* tetragonal Co<sub>14</sub>Ni (space group P4<sub>2</sub>/mnm, No. 136), interstitial bromine (Br<sub>i</sub>): r²SCAN (remark: with one Co atom pushed out of its site) excess volume of the cell with one added Br atom over the pristine cell 28.1 Å³
* orthorhombic Ba<sub>2</sub>Sc<sub>2</sub>O<sub>5</sub> (space group Pbam, No. 55), interstitial bromine (Br<sub>i</sub>): r²SCAN (remark: with one O atom pushed out of its site) excess volume of the cell with one added Br atom over the pristine cell 28.8 Å³